When a neutral O-site vacancy (site 1 of 4) in Cu$_{2}$ZnO$_{4}$ (space group R3m) (28-atom host supercell) is calculated with LDA, the density of states within about 0.4 eV of the Fermi energy is 0.620 states/eV per atom.